Calculated properties

amorphous SiO2 with 4.1 OH per nm², reaction C6H15OSi* + H* → C6H16OSi at a full inhibitor layer of butyl(dimethylamino)dimethylsilane (bound by SiMe2(nBu)(NMe2) + H* → SiC6H15* + C2H7N; 2.1 per nm²), 1.45 nm² cell by HSE06-D3(BJ)//r²SCAN+rVV10 (remark: r2SCAN+rVV10 missed its lab check on layers' densities and losses; one patch of a glass that a learned potential made; the slab has a lower form) => reaction energy to the adsorbed products 1.96 eV, ΔE_rxn (separated products) 3.00 eV, desorption energy E_des of the gas-phase product 1.05 eV
zincblende cadmium monosulfide (F-43m), H_{i} center by HSE06 + a hydrogenic model with r²SCAN's band mass => donor level (+1/0) above Ev 2.08 eV, donor level (+1/0) below Ec 0.03 eV
CH2CC adsorbed on Si-terminated CoSi2(111) by rev-vdW-DF2 (remark: this method missed its lab check) => E_f (vs. CH4(g), H2(g)) 4.45 eV
the aqueous cleavage of the Si-O bond of Si(OSiH3)2(CH3)-OSiH3 (a cluster model of a low-k organosilicate) by NH3, 3 further explicit waters, etchant at 1 mol/L, associative path by ωB97M-V/C-PCM//B3LYP-D4 (remark: this method missed its lab check; the change with temperature is unreliable) => log10 k (Eyring, per bond, k in s⁻¹, 80 °C, 1 M etchant) -10.1
gaseous ZrCp(NMe2)3 by PBE0-D3(BJ) => shortest Zr–C bond distance between the central atom and a ligand 2.529 Å, maximum Zr-C distance between the central atom and its ligands 2.578 Å, shortest Zr–N bond distance between the central atom and a ligand 2.054 Å, maximum Zr-N distance between the central atom and its ligands 2.066 Å, IAO charge on the central Zr 1.36 e, net Bader charge on the Zr center 2.33 e
β-Si3N4(0001) with 6.0 NH2 and 6.0 NH per nm², band of the antisymmetric Mo-Cl stretch of Cl bonded to Mo (mixed with the skeletal bend at Mo bonded to three Cl and two N; skeletal bend at Si bonded to four N; one mode per cell) at the reacting site after the step N-MoCl4* + NH3 → N-MoCl3(NH2)* + HCl (earlier: MoCl5 binds at N-H and loses Cl as HCl; one surface proton had also moved), 1.5 nm² cell by PBEsol (remark: the product may have lower forms) => mean length of the bonds involved in the stretch 2.358 Å
hafnon (hafnium(IV) silicate), P_{Si} center, charge -2, spin 1/2, about C1 symmetry, nucleus: O with 1 Si at 1.67 Å and 2 Hf at 2.10 to 2.12 Å, 2.72 Å from the atom with the most spin by HSE06 (remark: this charge is never the stable one) => p-orbital spin population in the atom's PAW sphere 0.008 electrons
diamond cubic elemental silicon, Cr_{Si} center, charge -1, spin 3/2, about C3v symmetry, nucleus: Si with 4 Si at 2.36 Å, 5.95 Å from the atom with the most spin, mean of 6 alike by HSE06 (remark: the isotropic part lacks core polarization) => ²⁹Si A-tensor principal component of least magnitude 3.38 MHz, middle principal silicon-29 HFC value by magnitude 3.50 MHz, largest-magnitude principal value of the ²⁹Si hyperfine tensor 5.18 MHz